Calculations on CoBe4Al [P-6m2] with r²SCAN yield a bulk modulus K of 153 GPa.
Calculations on PbC2NH8I2Br [P1] with r²SCAN with spin-orbit coupling yield a r²SCAN spin-splitting energy ΔE at the CBM of 244 meV, a coefficient of the k-linear term in the conduction-band-edge spin splitting calculated with r2SCAN of 2.22 eV Å, a relative weight of the Rashba component in the r2SCAN conduction-band-edge spin texture of 47 %, a single-axis share of the spin texture at the conduction band minimum in r²SCAN of 54 %, an overall weight of one spin axis in the CB-edge spin texture with the r2SCAN meta-GGA of 51 % and a r2SCAN VBM valley splitting of 0.000 meV.
Calculations on Be4B6O12Se [I-43m] with r²SCAN yield a calculated bandgap energy of 7.7 eV.
Calculations on Mo2IrB6 [Cmcm] with r²SCAN yield a TDDFT reflectance at 58.4 nm of 40.1 %, a TDDFT reflectance at 30.4 nm of 1.33 %, a TDDFT absorption depth at 58.4 nm of 6.0 nm and a TDDFT absorption depth at 30.4 nm of 13.6 nm.
Calculations on a (0001)-oriented ScV3B8 surface [P6/mmm] with r²SCAN yield an E_surf of 3.4 J m-2.
Calculations on a (111)-oriented Na2BaO surface [P4/nmm] with r²SCAN yield a workfunction of 2.1 eV.
With r²SCAN, we obtain for Pd5BH4 [I4] a D_calc of 9.72 g/cc, an energy above the convex hull of competing phases of 67 meV/atom, a cohesive energy (E_coh) of 3.69 eV/atom and a density of states at the Fermi level of 0.20 per eV per atom.
Calculations on Be3AlPSe3 [Pmc21] with a fit to the RPA's screening (on r²SCAN's bands) yield a range-separation parameter μ of 1.25 Å⁻¹.
With r²SCAN, we obtain for a (001)-oriented Sc3CoGa11 surface [P4/mmm] (NM calculation) an E_surf of 1.1 J m-2.
Calculations on MgAg7 [Fm-3m] with the RPA on formation and cohesion (on r²SCAN's orbitals) yield an energy of formation from the elements within the RPA of -0.05 eV/atom and a RPA cohesive energy of 2.62 eV/atom.
With r²SCAN, we obtain for OsTc5N3 [R3m] a bulk modulus K of 376 GPa.
Calculations on a (001)-oriented CoNi surface [Pmma] with r²SCAN yield a workfunction of 4.8 eV.